First-principles data

RbLiBaCl4 (space group P21/m) / r²SCAN+rVV10 / b-axis electron effective mass 0.40 mₑ / effective mass m_n* for electrons 11° away from the c axis 0.52 mₑ / effective electron mass at 11° to the a* axis 0.62 mₑ
C4H8CuN4O8 (space group C2/c, #15) / r²SCAN+rVV10 / effective mass m_n* for electrons 2° away from the c axis 44 mₑ
Cl1 Cu1 La1 P1 (space group R-3m, #166) / r²SCAN+rVV10 / ab-plane effective electron mass 0.78 mₑ / electron effective mass along c 0.85 mₑ
C24H46Cl2P2Pd (space group P-1, #2) / r²SCAN+rVV10 / conduction-band effective mass 15° off the ac-plane normal 1.2 mₑ / electron m* at 12° relative to the a axis 1.4 mₑ
Ba1 Sr5 Te6 (space group C2/m, #12) / r²SCAN+rVV10 / effective mass of electrons in the [10−1] direction 0.36 mₑ / effective mass of electrons in the [101] direction 0.37 mₑ / b-axis electron effective mass 0.37 mₑ
C2 Cd1 O6 Tl2 (space group R-3m, #166) / r²SCAN+rVV10 / ab-plane effective electron mass 0.48 mₑ / electron effective mass along c 1.5 mₑ
As2 Co2 O8 Ra1 (space group R-3, #148) / r²SCAN+U / ab-plane effective electron mass 0.38 mₑ / electron effective mass along c 0.47 mₑ
C14H18BrNO3 (space group P-1, #2) / r²SCAN+rVV10 / m_e* at 2° from b 6.0 mₑ / effective mass m_n* for electrons 5° away from the c axis 16 mₑ